Computed values

crystal & system & theory & remark & segregation energy from its most stable site in bulk Cu (negative if bound) (mean per solute atom) [eV] \\
\hline
H-decorated asymmetric Σ75 (3 $\bar{4}$ 0)/(2 $\bar{1}$1 10) GB (52.2°) in fcc Cu & lowest-energy structure located, 4.17 solutes per nm² & r2SCAN & not checked against measurements; the solute changed the boundary's structure; may depend on the cell's size & -0.30 \\